First-principles data

crystal, space group, case, theory, remark, result
CsMoO3, P21/m, "(110) surface, 8.0 Å film", DFT (r2SCAN), -, net magnetic moment 0.20 μB per atom
Cd4 Mg1 Te7 Zn2, Imm2, "Te_i^{0} center, 28-atom cell, μi = μi(pure element)", MACE-MPA-0 (machine-learned potential), -, formation energy 1.65 eV
Ca4BiTe2Br, I4/mmm, -, DFT-PBEsol, -, bulk modulus 36 GPa
ordered SrPb2Te0.5Se2.5, C2/m, -, hybrid DFT (HSE06), -, density 6.840 g/cm³; mean distance to the nearest neighbour 3.119 Å; lattice constant a 23.08 Å; lattice constant b 4.434 Å; lattice constant c 7.680 Å; β of the conventional cell 109.4 °
Ag2 S4 Sn1 Zn1, I-42m, -, DFT (r2SCAN), -, volume 22.9 Å³ per atom
Co1 F4 Rb2, I4/mmm, -, MS0, -, density of states within about 0.2 eV of the Fermi level 0.101 states/eV per atom; spin polarisation near the Fermi level 100 %; largest spin moment on one atom 0.995 μB
AuAg4In, C2/m, "(100) surface, 17.3 Å film", r²SCAN-L, "doubtful: the k-mesh, or the interpolation on it, may be too coarse", work function 4.07 eV
SrAg2Al5, Immm, "Cd substituting for Ag, 1 in 8", r²SCAN+SOC, -, substitution energy 0.62 eV
Al3 Cu2 Hf3 Rh1, P31m, "Fe_Rh center, 1 of 6 replaced", mBEEF, doubtful: it includes the strain energy of another functional's geometry, substitution energy 2.12 eV
Rh1 Sm1(110) slab, Pm-3m, slab thickness = 4.8 Å, hybrid DFT (HSE06), -, work function 2.79 eV
Li2 O13 Ti6, C2/m, "Ta_Ti center (site 2 of 3), 1 of 12 replaced", DFT (r2SCAN), -, substitution energy 1.19 eV
Sb4 Te3, C2/m, "Sn_Sb center (site 4 of 4), 1 of 24 replaced", rev-vdW-DF2, doubtful: it includes the strain energy of another functional's geometry, substitution energy -0.34 eV